Calculations on CuRhO2 [P63/mmc] with r²SCAN+U yield a four-phonon contribution to the total scattering rate of heat-carrying phonons at 300 K (BTE, r2SCAN+U) of 12.2 %.

Calculations on RbCoMnO4 [P21/m] (temperature: 300) with r²SCAN+U yield a four-phonon contribution to the total scattering rate of heat-carrying phonons at 300 K (BTE, r2SCAN+U) of 7.0 % and a Λ_50 (r2SCAN+U phonon BTE, 300 K) of 28.6 nm.

Calculations on NiW2O6 [P42/mnm] (temperature: 300) with r²SCAN+U yield a four-phonon contribution to the total scattering rate of heat-carrying phonons at 300 K (BTE, r2SCAN+U) of 4.6 % and a Λ_50 (r2SCAN+U phonon BTE, 300 K) of 41.9 nm.

With r²SCAN+U, we obtain for K2NiO2 [I4/mmm] (temperature: 300) a four-phonon contribution to the total scattering rate of heat-carrying phonons at 300 K (BTE, r2SCAN+U) of 20.0 % and a Λ_50 (r2SCAN+U phonon BTE, 300 K) of 11.5 nm.

With r²SCAN+U, we obtain for AlMo(BO3)2 [R-3] (temperature: 300) a four-phonon contribution to the total scattering rate of heat-carrying phonons at 300 K (BTE, r2SCAN+U) of 2.0 % and a Λ_50 (r2SCAN+U phonon BTE, 300 K) of 94.4 nm.

Calculations on MgNiMnF6 [P-421m] (temperature: 300) with r²SCAN+U yield a four-phonon contribution to the total scattering rate of heat-carrying phonons at 300 K (BTE, r2SCAN+U) of 10.7 % and a Λ_50 (r2SCAN+U phonon BTE, 300 K) of 27.4 nm.

With r²SCAN+U, we obtain for Ba2Cu2O5 [Pna21] a four-phonon contribution to the total scattering rate of heat-carrying phonons at 300 K (BTE, r2SCAN+U) of 6.7 %.

Calculations on CuPd3O4 [Pnnm] (temperature: 300) with r²SCAN+U yield a four-phonon contribution to the total scattering rate of heat-carrying phonons at 300 K (BTE, r2SCAN+U) of 9.0 %, a Λ_50 (r2SCAN+U phonon BTE, 300 K) of 167.3 nm and a relative increase in r²SCAN+U κ_ph at T = 300 K with isotope scattering switched off of 8.5 %.

Calculations on MgNiO2 [P4/mmm] (temperature: 300, grain: 20) with r²SCAN+U yield a four-phonon contribution to the total scattering rate of heat-carrying phonons at 300 K (BTE, r2SCAN+U) of 7.5 % and a Λ_50 (r2SCAN+U phonon BTE, 300 K) of 275.7 nm.

Calculations on Mg4VO5 [R-3m] (temperature: 300) with r²SCAN+U yield a four-phonon contribution to the total scattering rate of heat-carrying phonons at 300 K (BTE, r2SCAN+U) of 10.6 %, a Λ_50 (r2SCAN+U phonon BTE, 300 K) of 23.6 nm and a relative increase in r²SCAN+U κ_ph at T = 300 K with isotope scattering switched off of 9.5 %.

Calculations on tenorite (cupric oxide) (temperature: 300) with r²SCAN+U yield a four-phonon contribution to the total scattering rate of heat-carrying phonons at 300 K (BTE, r2SCAN+U) of 7.8 %, a Λ_50 (r2SCAN+U phonon BTE, 300 K) of 80.5 nm and a relative increase in r²SCAN+U κ_ph at T = 300 K with isotope scattering switched off of 3.9 %.

Calculations on MgFeF4 [Cmmm] (temperature: 300) with r²SCAN+U yield a four-phonon contribution to the total scattering rate of heat-carrying phonons at 300 K (BTE, r2SCAN+U) of 14.0 % and a Λ_50 (r2SCAN+U phonon BTE, 300 K) of 14.0 nm.

With r²SCAN+U, we obtain for KV3Si2O9 [P63/mmc] (temperature: 300) a four-phonon contribution to the total scattering rate of heat-carrying phonons at 300 K (BTE, r2SCAN+U) of 3.5 % and a Λ_50 (r2SCAN+U phonon BTE, 300 K) of 46.4 nm.

With r²SCAN+U, we obtain for BaNi7Al4Ti2O18 [P-1] (temperature: 300) a four-phonon contribution to the total scattering rate of heat-carrying phonons at 300 K (BTE, r2SCAN+U) of 4.3 % and a Λ_50 (r2SCAN+U phonon BTE, 300 K) of 22.4 nm.

Calculations on Co2VO4 [P41] (temperature: 300) with r²SCAN+U yield a four-phonon contribution to the total scattering rate of heat-carrying phonons at 300 K (BTE, r2SCAN+U) of 4.3 % and a Λ_50 (r2SCAN+U phonon BTE, 300 K) of 112.1 nm.

Calculations on ScMo(BO3)2 [R-3] (temperature: 300) with r²SCAN+U yield a four-phonon contribution to the total scattering rate of heat-carrying phonons at 300 K (BTE, r2SCAN+U) of 3.5 % and a Λ_50 (r2SCAN+U phonon BTE, 300 K) of 61.2 nm.

With r²SCAN+U, we obtain for LiFe2Rh3O8 [P4332] (temperature: 300, grain: 50) a four-phonon contribution to the total scattering rate of heat-carrying phonons at 300 K (BTE, r2SCAN+U) of 3.7 %, a Λ_50 (r2SCAN+U phonon BTE, 300 K) of 272.5 nm and a proportion of r2SCAN+U κ_lat remaining with grain-boundary scattering in 50 nm grains at 300 K of 23 %.